First-principles data

Q: What does r²SCAN+rVV10 give for a film of δ-Ni2Si(100) on orthorhombic BaSi2O5(100)?
A: The shortest distance across is 2.02 Å and the interface dipole is 2.70 eV.

Task: estimate the r²SCAN+rVV10 result for a film of fcc Ag(110) on cubic Lu2O3(110).
Answer: shortest distance across 2.34 Å and interface dipole 1.35 eV

Q: What does r²SCAN+rVV10 give for a film of fcc Ag(100) on orthorhombic PbZrO3(001)?
A: The shortest distance across is 2.30 Å and the interface dipole is 0.983 eV.

Task: estimate the r²SCAN+rVV10 result for a film of hcp Er(10-10) on monoclinic SrGa4O7(100).
Answer: shortest distance across 2.06 Å and interface dipole -2.06 eV